DFT results

Compound	Space group	Functional	Density of electronic states g(E) within roughly 0.2 eV on either side of the Fermi level [states/eV per atom]
monoclinic Cr₅Mn	C2/m	LDA	1.002